Hf2Ta3C5 [R-3m], at 1.5 GPa
functional: DFT (PBE)
dilatation ΔV/V: -0.513 %

tetragonal BaTiO3 [P4mm], at 8 GPa
functional: DFT (PBEsol)
dilatation ΔV/V: -4.995 %